Simulation summary

Pb2CdSTe2 (I4/mmm) by r2SCANh → computed lowest direct bandgap 1.581 eV
C8H18N2Te4 (C2/m), under an applied pressure of 0.5 GPa by DD-RSH-CAM → computed lowest direct bandgap 2.082 eV